First-principles data

We ran r2SCAN on Se₃TeW₂ (P3m1, No. 156) and found that its electronic permittivity by r2SCAN is 12.59.
When As₃CsHf₂Te₆Zr₄ (C2/m, No. 12) is calculated with r2SCAN, the net moment is 0.00 μB/atom.
When BiCa₂MnSe₄ (P4/mmm, No. 123) is calculated with r²SCAN+rVV10, the energy of formation is -1.34 eV/atom.
When CoNi₄Si₈Zn₂ (R-3m, No. 166) (spin-orbit: if heavy) is calculated with r2SCAN, the logarithmic mean energy of the phonons that couple is 21.2 meV, the London penetration depth without defects in r2SCAN, with any correction for spin-orbit coupling is 40 nm, the coherence length without defects in r2SCAN, with any correction for spin-orbit coupling is 1156 nm and the product of λ and the phonons' mean square energy in r2SCAN, with any correction for spin-orbit coupling is 353 meV².